Simulation summary

Ti6NbMo2 (space group P-3m1, no. 164) by DFT-r2SCAN => net spin moment 0.21 μ_B/atom
CuNiZrTe3 (space group C2/m, no. 12) by DFT-r2SCAN => net spin moment 0.00 μ_B/atom
La2NiIr4Si3 (space group P-4m2, no. 115) by DFT-r2SCAN => net spin moment 0.00 μ_B/atom
V6PdAl (space group Pm-3, no. 200) by DFT-r2SCAN => net spin moment 0.00 μ_B/atom
Y7Co6Al7 (space group P4/mbm, no. 127) by DFT-r2SCAN => net spin moment 0.07 μ_B/atom
Pd3Cu (space group I4/mmm, no. 139) by DFT-r2SCAN => net spin moment 0.17 μ_B/atom
YbRuGe (space group P4/nmm, no. 129) by DFT-r2SCAN => net spin moment 0.07 μ_B/atom
La5Mg2Al (space group I4/mmm, no. 139) by DFT-r2SCAN => net spin moment 0.00 μ_B/atom
AgPd3Cl8 (space group C2/m, no. 12) by r2SCAN+rVV10 => net spin moment 0.00 μ_B/atom
Ba2Ni7F18 (space group P-1, no. 2) by r2SCAN+U => net spin moment 0.07 μ_B/atom
Ba2RuOsO6 (space group R-3m, no. 166) by DFT-r2SCAN => net spin moment 0.00 μ_B/atom
CaCu3Ga2Nb2O12 (space group Pn-3, no. 201) by r2SCAN+U => net spin moment 0.00 μ_B/atom
Zr6FeP2 (space group P-62m, no. 189) by DFT-r2SCAN => net spin moment 0.00 μ_B/atom
Mn3Au11 (space group C2/m) by DFT-r2SCAN => net spin moment 0.00 μ_B/atom
MnInCr4S8 (space group F-43m, no. 216) by DFT-r2SCAN => net spin moment 0.55 μ_B/atom
NpSe4Br6 (space group P-1, no. 2) by r2SCAN+rVV10 => net spin moment 0.27 μ_B/atom
CuP3O9 (space group P2_12_12_1, no. 19) by DFT-r2SCAN => net spin moment 0.15 μ_B/atom
V4Co5 (space group I4/mmm, no. 139) by DFT-r2SCAN => net spin moment 0.00 μ_B/atom
Zr2CrZn (space group P4/mmm, no. 123) by DFT-r2SCAN => net spin moment 0.43 μ_B/atom
LaFeZnAl2 (space group P4/mmm) by DFT-r2SCAN => net spin moment 0.00 μ_B/atom
CeAcS3 (space group Pnma, no. 62) by r2SCAN+rVV10 => net spin moment 0.00 μ_B/atom
K2YUS4 (space group P2/m) by r2SCAN+rVV10 => net spin moment 0.38 μ_B/atom
K2InPuCl8 (space group P2/m, no. 10) by r2SCAN+rVV10 => net spin moment 0.42 μ_B/atom
HfZrCr4 (space group F222, no. 22) by DFT-r2SCAN => net spin moment 0.00 μ_B/atom